Computed values

| crystal | case | method | remark | absolute IR intensity A per cell (E-field perpendicular to the surface) [km/mol] |
|---|---|---|---|---|
| low-cristobalite SiO2(101) (single-silanol coverage: 4.9 nm⁻²) | band of the O-H stretch of OH bonded to Si (one mode per cell) at the reacting site after the step O-H* + SiMe3(NMe2) → O-SiMe3* + HNMe2, 1.6 nm² per periodic cell | PBEsol | not checked against measurements; the product may have lower forms | 13 |